We ran DFT-r2SCAN on hexagonal LaYF₆ [P6̄, No. 174] and found that its formation energy is -4.45 eV per atom.

We ran DFT-r2SCAN on CH3|Si4|CH3 with 6.18×10¹² electrons per cm² and found that its bandgap Stark shift is -41 meV, its gate bias is 2.24 V and its CET is 1.79 nm.

When the (211) surface of CuAl2-type dimolybdenum boride is calculated with DFT-PBE, the surface formation energy is 2.93 J/m².

When the (001) surface of tetragonal BaPdZn [P4/nmm, No. 129] is calculated with DFT-r2SCAN, the vacuum work function is 2.09 eV.

When orthorhombic LiCaN [Pnma, No. 62] (ion: Li, by: vacancy) is calculated with the learned potential PET-MAD (on structures that it relaxed and DFT didn't), the lithium vacancy migration energy Em (machine-learning interatomic potential) is 0.00 eV.

We ran DFT-r2SCAN on orthorhombic ZnBeO₂ [Pna2₁, No. 33] and found that its STH binding energy is 0.21 eV and its self-trapped hole level depth is 0.79 eV.

When orthorhombic ordered Ba₀.₅Sr₀.₅Al₃ [Amm2, No. 38] is calculated with BEEF-vdW, the calculated E_gap is 0.00 eV.

We ran DFT-PBEsol on bismuth in silver at +0.4 GPa and 350 °C (remark: positive pressure is hydrostatic tension) and found that its solute-vacancy binding energy Eb is 0.265 eV, its impurity relaxation volume is 11.1 Å³ and its jump attempt frequency is 1.87 THz.

When trigonal LiSiS [P3̄m1, No. 164] is calculated with DFT-r2SCAN, the mean atomic volume is 18.7 A^3/atom.

We ran PBEsol on GaN: GaN with 3 F added and 1 Ga removed, in charge state +1, structure 3cb52f and found that its energy relative to the initial configuration is 0.37 eV.

When trigonal Hg₃UCl₁₂ [P3̄1m, No. 162] is calculated with HSE06+D3, the net magnetization is 0.00 Bohr magnetons per atom.

When AlIn₃As₂Sb₂/InAs (cation first, ε = −1.2% in InAs) is calculated with r2SCAN (remark: positive if it keeps its carrier in the second material), the VBO is -0.316 eV and the CBO is 0.489 eV.

When GaSb, doped with 10^20.15 cm⁻³ Zn, grown at 700 °C with anion share 0.85 is calculated with r2SCAN, the log₁₀(p/cm⁻³) is 20.15, the log10 of the compensating charge concentration in cm⁻³ is 15.67 and the chemical potential excess over saturation is -0.510 eV.

We ran r2SCAN+D4 on trigonal Zn₂SbI [P3̄m1, No. 164] and found that its mean atomic volume is 30.9 A^3/atom.

When cubic cesium trichlorostannate is calculated with the study of doping limits (r2SCAN+rVV10, against HSE06's band edges), the upper limit of the Fermi level under n-type doping, measured down from the CBM is 1.54 eV.

When orthorhombic Ca₇Ag₄Si₄ [Imm2, No. 44] is calculated with DFT-r2SCAN, the volumetric mass density is 3.72 g/cm³, the energy relative to competing phases is 34 meV atom⁻¹, the cohesive energy per atom is 3.42 eV per atom and the total DOS at the Fermi energy is 0.41 per eV per atom.

We ran DFT-r2SCAN on the (101) surface of θ-copper dialuminide [I4/mcm, No. 140] and found that its vacuum work function is 4.62 eV.

We ran DFT-r2SCAN on orthorhombic HfTa₂C₃ [Immm, No. 71] and found that its formation energy is -0.85 eV per atom.

We ran DFT-r2SCAN on hexagonal Ra₂ScGaO₅ [P6̄m2, No. 187] and found that its formation energy is -2.93 eV per atom.

We ran r2SCAN+rVV10 on NaBaSb [P-62m] and found that its volumetric mass density is 4.47 g/cm³, its energy relative to competing phases is -80 meV atom⁻¹ and its cohesive energy per atom is 3.12 eV per atom.

When rhombohedral CoAuO₂ [R3̄m, No. 166] is calculated with r2SCAN+rVV10, the volumetric mass density is 11.03 g/cm³, the energy relative to competing phases is -67 meV atom⁻¹ and the cohesive energy per atom is 4.59 eV per atom.

We ran DFT-PBEsol on scandium aluminate perovskite [Pnma, No. 62] and found that its formation energy is -3.36 eV per atom.

We ran DFT-r2SCAN on trigonal RbY(SO₄)₂ [P3̄m1, No. 164] and found that its volumetric mass density is 2.94 g/cm³, its energy relative to competing phases is 25 meV atom⁻¹ and its cohesive energy per atom is 5.04 eV per atom.

We ran r2SCAN+rVV10 on the (01-1) surface of PbZn4Sn3O12 [P1] and found that its semilocal ionisation potential IP = E_vac − EV is 7.70 eV and its electron affinity χ from a semilocal functional is 6.39 eV.